Simulation summary

ZnTiN2 [P21] | an optimally tuned hybrid (PBE-based, with a spin-orbit correction) | calculated smallest vertical gap minus fundamental gap at the optimally tuned hybrid level: 0.00 eV
Al16AsP15 [P2/m] | an optimally tuned hybrid (PBE-based, with a spin-orbit correction) | calculated smallest vertical gap minus fundamental gap at the optimally tuned hybrid level: 0.11 eV
C7N2S2F5 [C2/c] | an optimally tuned hybrid (PBE-based) | calculated smallest vertical gap minus fundamental gap at the optimally tuned hybrid level: 0.00 eV | tuned short-range Hartree–Fock exchange fraction: 38.8 % | Wannier function spread (tuning orbital): 6.17 Å²
cadmium beryllium telluride (CdBe4Te5) [P21] | an optimally tuned hybrid (PBE-based, with a spin-orbit correction) | calculated smallest vertical gap minus fundamental gap at the optimally tuned hybrid level: 0.34 eV
Zn9B2N8 [P213] | an optimally tuned hybrid (PBE-based, with a spin-orbit correction) | calculated smallest vertical gap minus fundamental gap at the optimally tuned hybrid level: 0.00 eV
hexagonal YGaO3 [P63cm] | an optimally tuned hybrid (PBE-based, with a spin-orbit correction) | calculated smallest vertical gap minus fundamental gap at the optimally tuned hybrid level: 0.03 eV
BeSnP2 [P-4m2] | an optimally tuned hybrid (PBE-based, with a spin-orbit correction) | calculated smallest vertical gap minus fundamental gap at the optimally tuned hybrid level: 0.86 eV
K12(AsO5)(AsO4)3 [P1] | an optimally tuned hybrid (PBE-based, with a spin-orbit correction) | calculated smallest vertical gap minus fundamental gap at the optimally tuned hybrid level: 0.00 eV
NaLi3TiTeSe3 [Pnma] | an optimally tuned hybrid (PBE-based, with a spin-orbit correction) | calculated smallest vertical gap minus fundamental gap at the optimally tuned hybrid level: 0.09 eV
Ag2InGaTe2Se2 [C2] | an optimally tuned hybrid (PBE-based, with a spin-orbit correction) | calculated smallest vertical gap minus fundamental gap at the optimally tuned hybrid level: 0.00 eV
Cd3(BO3)2 [Pnnm] | an optimally tuned hybrid (PBE-based, with a spin-orbit correction) | calculated smallest vertical gap minus fundamental gap at the optimally tuned hybrid level: 0.00 eV
Hf2ON2 [P1] | an optimally tuned hybrid (PBE-based, with a spin-orbit correction) | calculated smallest vertical gap minus fundamental gap at the optimally tuned hybrid level: 0.18 eV
K15In7Ir8O30 [P-1] | an optimally tuned hybrid (PBE-based, with a spin-orbit correction) | calculated smallest vertical gap minus fundamental gap at the optimally tuned hybrid level: 0.05 eV
barium titanium oxide (Ba2Ti3O8) [Pmmn] | an optimally tuned hybrid (PBE-based, with a spin-orbit correction) | calculated smallest vertical gap minus fundamental gap at the optimally tuned hybrid level: 0.12 eV
orthorhombic Y2TiO5 [Pnma] | an optimally tuned hybrid (PBE-based, with a spin-orbit correction) | calculated smallest vertical gap minus fundamental gap at the optimally tuned hybrid level: 0.13 eV
monoclinic BiScO3 | an optimally tuned hybrid (PBE-based, with a spin-orbit correction) | calculated smallest vertical gap minus fundamental gap at the optimally tuned hybrid level: 0.14 eV
CsTeO3F [P21/c] | an optimally tuned hybrid (PBE-based, with a spin-orbit correction) | calculated smallest vertical gap minus fundamental gap at the optimally tuned hybrid level: 0.01 eV
Li4GeSe4 [Pnma] | an optimally tuned hybrid (PBE-based, with a spin-orbit correction) | calculated smallest vertical gap minus fundamental gap at the optimally tuned hybrid level: 0.16 eV
SiS2 [P42/nmc] | an optimally tuned hybrid (PBE-based) | calculated smallest vertical gap minus fundamental gap at the optimally tuned hybrid level: 0.44 eV | tuned short-range Hartree–Fock exchange fraction: 33.1 % | Wannier function spread (tuning orbital): 1.81 Å²
MgSnN2 [P-4m2] | an optimally tuned hybrid (PBE-based, with a spin-orbit correction) | calculated smallest vertical gap minus fundamental gap at the optimally tuned hybrid level: 0.00 eV
barium actinium silver telluride (BaAcAgTe3) [Pnma] | an optimally tuned hybrid (PBE-based, with a spin-orbit correction) | calculated smallest vertical gap minus fundamental gap at the optimally tuned hybrid level: 0.00 eV
Cs6RbSiAs7S15 [P1] | an optimally tuned hybrid (PBE-based, with a spin-orbit correction) | calculated smallest vertical gap minus fundamental gap at the optimally tuned hybrid level: 0.05 eV
zinc beryllium oxide (ZnBeO2) [Pna21] | an optimally tuned hybrid (PBE-based, with a spin-orbit correction) | calculated smallest vertical gap minus fundamental gap at the optimally tuned hybrid level: 0.00 eV
zinc tantalum oxide (Zn4Ta2O9) [P-3c1] | an optimally tuned hybrid (PBE-based, with a spin-orbit correction) | calculated smallest vertical gap minus fundamental gap at the optimally tuned hybrid level: 0.07 eV